Simulation summary

Calculations on the (001) surface of C54 titanium disilicide (Fddd) (8.5 Å film) with vdW-DF-cx (remark: doubtful: it includes the strain energy of another functional's geometry) yield a surface energy per unit area of 2.28 J m-2.

With r²SCAN, we obtain for the (11-20) surface of lanthanum nickel iodide (La<sub>2</sub>Ni<sub>2</sub>I) (P-6m2) (4.1 Å film) a workfunction of 2.87 eV.

Calculations on rock-salt zirconium nitride with GGA-PBE yield a density of states within about 0.4 eV of the Fermi energy of 0.316 states/eV per atom.

With GGA-PBEsol, we obtain for a neutral Si-on-Sn antisite (site 2 of 2) in SnSi5 (Fmm2) (36-atom cell) a mean radial shift ⟨Δr⟩ of the defect's first neighbours (negative if inward) of -0.180 angstrom and a largest displacement magnitude among host-lattice atoms of 0.199 angstrom.